DFT results

With DFT-HSE06, we obtain for rhodium substituting for zinc in ilmenite-type ZnGeO3 (space group R-3) (sublattice concentration 1/8) (remark: doubtful) a computed largest energy gap near the Fermi level of 1.595 eV.
Calculations on sodium substituting for tin in La2Sn2O7 (space group Fd-3m) (sublattice concentration 1/8) with r²SCAN+D3(BJ)-ATM (remark: doubtful: it includes the strain energy of another functional's geometry) yield a ΔE_sub of 7.61 eV.
With DFT-HSE06, we obtain for the (110) surface plane of ZrAuZn2 (space group F-43m) (slab thickness = 9.1 Å) a workfunction of 4.38 eV.
With rMS-RPBEl, we obtain for Ga substituting for In in Sr2Pt4Zn3In (space group P-4m2) (1 in 4) a DOS within ~0.4 eV of EF of 0.349 states/eV per atom.
Calculations on a neutral missing iron atom in Ra2FeTaO6 (space group Fm-3m) (40-site supercell, all Δμ = 0 relative to the elemental phases) with r²SCAN+rVV10 (remark: not the ground state) yield an energy of formation of 8.22 eV.
With DFT-PBEsol, we obtain for niobium substituting for hafnium in NaBiHf2O6 (space group C2/m) (sublattice concentration 1/6) (remark: doubtful: differences from other cells or methods may come from unequal k-meshes, smearings or other settings) a largest local spin magnetic moment μ_spin of 0.387 μB.
With SevenNet-0 (machine-learned potential), we obtain for MnPtCuAl (space group F-43m) a lowest optical-branch frequency at the BZ center (negative for an imaginary mode) of 108.7 cm^-1.
Calculations on Cu10Zn8InSn (space group I4/mmm) with DFT (LDA) yield a DOS within ~0.4 eV of EF of 0.226 states/eV per atom.
With DFT (LDA), we obtain for the (11-20) surface plane of Ti4C2AsP (space group P-6m2) (slab thickness = 4.7 Å) a workfunction of 4.25 eV.
With DFT-r2SCAN, we obtain for UOs2 (space group P63/mmc) an E_form of -0.10 eV atom⁻¹.
Calculations on a neutral missing bismuth atom in Ca2BiAs (space group P4/mmm) (32-site supercell, all Δμ = 0 relative to the elemental phases) with PET-MAD-S 1.6 (machine-learned potential) yield an energy of formation of 1.13 eV.
Calculations on LaFeSnN (space group P4/nmm) with SOGGA yield a net spin moment of 0.53 μB per atom.
With DFT-HSE06, we obtain for titanium substituting for vanadium (site 2 of 3) in V7Ir (space group I4/mmm) (sublattice concentration 1/28) a DOS within ~0.4 eV of EF of 0.775 states/eV per atom.
With DFT-HSE06, we obtain for germanium substituting for oxygen (next to 2 Mg and 2 Mo) in majindeite (Mg2Mo3O8) (sublattice concentration 1/16) (remark: doubtful: the cell's symmetry or starting geometry may have kept it from a lower structure) a DOS within ~0.4 eV of EF of 0.172 states/eV per atom.
Calculations on ordered Sc0.5In0.375Al0.125N (space group Pmm2) with DFT-HSE06 yield a computed largest energy gap near the Fermi level of 1.417 eV and a computed HOMO-LUMO gap of 1.417 eV.
Calculations on V5B2C (space group I4/mcm) with DFT (LDA) yield a DOS within ~0.4 eV of EF of 0.507 states/eV per atom.